Calculated properties

HSEsol run on MgSc3In2, (10-10) film, about 9 Å thick ({211} on the underlying cubic axes), with Pb for the outermost In finished: calculated band gap Eg = 0.0 eV
r2SCAN meta-GGA run on La2Pt3HfGe4 (space group P-4m2) finished: lattice parameter along the a axis = 4.321 angstrom, lattice parameter c = 10.85 angstrom
DFT (PBEsol) run on Ti2MoCo (space group Fm-3m) finished: electronic density of states near the Fermi level (within about 0.4 eV) = 0.915 states/eV per atom
DFT (PBEsol) run on ordered In0.2Ga0.8Sb (space group I-4), substitutional silicon impurity at the gallium site, 1 in 12 (remark: doubtful) finished: substitution energy E_sub = 1.2 eV
r2SCAN meta-GGA run on Zr4Co7Ge6 (space group Im-3m), substitutional silver impurity at the zirconium site, 1 in 8 finished: substitution energy E_sub = 3.1 eV
HSE06 hybrid DFT run on Fr2TaSCl5 (space group I4mm) finished: calculated largest energy gap near the Fermi level = 3.473 eV, calculated E_gap (HOMO-LUMO) = 3.473 eV
MS-PBEl run on Hf6O (space group P-31m), neutral interstitial nitrogen atom, 28-atom cell finished: electronic density of states near the Fermi level (within about 0.4 eV) = 0.593 states/eV per atom
HSE06 hybrid DFT run on ordered Cu2SiTe0.5Se2.5 (space group P1) finished: V/N = 22 Å3/atom
DFT (PBEsol) run on Rh3NiB2 (space group C2/m) finished: V/N = 11 Å3/atom
DFT (PBEsol) run on Bi2STeI2, two-dimensional structure (remark: doubtful) finished: ionization potential = 6.1 eV
SCAN+rVV10 run on La2Au3GaAl4 (space group C222), substitutional lutetium impurity at the lanthanum site, 1 in 6 (remark: doubtful: it includes the strain energy of another functional's geometry) finished: substitution energy E_sub = 0.9 eV
DFT (PBEsol) run on Mg9LaSc2 (space group C2/m), neutral scandium vacancy, 36-atom cell, from the pure elements finished: defect formation energy = 1.7 eV
AM05 run on MgZn2SSe2 (space group P3m1), (11-20) surface, 6.0 Å film finished: ionization potential = 5.7 eV
DFT (PBEsol) run on BaAgSb (space group I4_1md) finished: heat of formation = -0.8 eV/atom
DFT (PBEsol) run on Ni3AuInBi (space group P3m1), (11-20)-oriented surface, 8.8 Å film finished: γ_surf = 0.9 J m⁻²
HSE12 run on Sc3SiTe2 (space group C2/m), (010)-oriented surface, 6.0 Å film finished: electronic density of states near the Fermi level (within about 0.2 eV) = 0.311 states/eV per atom
r2SCAN meta-GGA run on ordered Mg2.5Zn6.5Pt10Sn (space group P1), far pair (remark: doubtful) finished: E_int of the pair (< 0 for attraction) = 0.227 eV
r2SCAN meta-GGA run on Ti2Pd5 (space group P-1), neutral titanium vacancy, 28-atom cell finished: average outward displacement of the defect's nearest neighbors = -0.027 angstrom, greatest distance moved by any host atom = 0.142 angstrom
mBEEF run on Ti2TaSn (space group P4/mmm), (110) surface, 9.6 Å film finished: electronic density of states near the Fermi level (within about 0.2 eV) = 1.062 states/eV per atom
r2SCAN meta-GGA run on Th3P4-type Zr3N4, substitutional iron impurity at the zirconium site, 1 in 12 finished: lattice parameter along the a axis = 6.777 angstrom, average bond length at the dopant site (8 nearest neighbors) = 2.324 angstrom, change in average atomic volume = -0.006 %
PET-OMat-S (machine-learned potential) run on V2WFe4Ga (space group Pmmm) finished: heat of formation = -0.1 eV/atom
HSE06 hybrid DFT run on NbW2S4Te2 (space group Cm) finished: electronic density of states near the Fermi level (within about 0.2 eV) = 0.263 states/eV per atom
optPBE-vdW run on TaPd (space group P4/nmm), substitutional gold impurity at the palladium site, 1 in 16 finished: electronic density of states near the Fermi level (within about 0.4 eV) = 0.675 states/eV per atom
PET-MAD-S 1.6 (machine-learned potential) run on Nb3VB4 (space group Cm) finished: transverse elastic wave velocity in the polycrystal = 5.156 km/s, θD^el = 762.5 K